Computed values

At the r2SCAN+rVV10 level, the reaction RuCpEt(CO)2 → C9H9O2Ru* + H* (by C-H scission; RuCpEt(CO)2 = dicarbonyl(cyclopentadienyl)(ethyl)ruthenium) at a full inhibitor layer of (dimethylamino)trimethylsilane (bound by SiMe3(NMe2) → SiC5H14N* + ½ H2; 1.9 per nm²) on pristine Ru(0001) (1.57 nm² cell) (remark: not checked against measurements; an unconfirmed saddle; the inhibitors move aside, over an unknown barrier) shows a transition-state energy relative to the separated reactants of 0.29 eV, an activation barrier relative to the adsorbed state of 0.87 eV and a change in transition-state energy on inhibition, inhibited minus uninhibited, most favourable site on each surface of 3.33 eV.
At the optB88-vdW//r2SCAN+rVV10 level, the reaction [C2H2N3]* + Ru(tmm)(CO)3 → [C2H2N3]Ru(tmm)(CO)2* + CO (Ru(tmm)(CO)3 = tricarbonyl(trimethylenemethane)ruthenium) at a full inhibitor layer of 1,2,4-triazole (bound by triazole + OH* → C2H2N3* + H2O; 3.4 per nm²), less one molecule per cell, on amorphous SiO2 film surface with an areal OH density of 4.1/nm² (1.45 nm² cell) (remark: not checked against measurements; from a constrained structure, not a true saddle; one patch of a glass that a learned potential made; the slab has a lower form) shows a transition-state energy relative to the separated reactants of 1.10 eV and an activation barrier relative to the adsorbed state of 1.95 eV.